DFT results

H2* → 2 H* on SiCl-precovered Mo(321) (5.4 SiCl/nm²), slab area 1.11 × 10⁻¹⁴ cm² per cell by r2SCAN+rVV10//rev-vdW-DF2 (remark: the same calculation in rev-vdW-DF2 missed its lab check on clean surfaces' barriers; an adsorbed state may be short-lived; the layer is metastable) → reverse activation barrier from the separately adsorbed products 1.13 eV
reaction H2* → 2 H* on Ru(0001) precovered with 1.9 PhEt per nm², 1.59 nm² cell, PhEt: ethylbenzene by RPBE//rev-vdW-DF2 → reverse activation barrier from the separately adsorbed products 1.27 eV, transition-state energy referenced to the vapor-phase reactant 0.18 eV
H2* → 2 H* on CO-precovered Rh(111) (9.9 CO/nm²), slab area 1.01 × 10⁻¹⁴ cm² per cell by RPBE//rev-vdW-DF2 → reverse activation barrier from the separately adsorbed products 0.73 eV, transition-state energy referenced to the vapor-phase reactant 0.43 eV, difference in gas-referenced transition-state energy between the covered and clean surfaces (covered − clean) 0.62 eV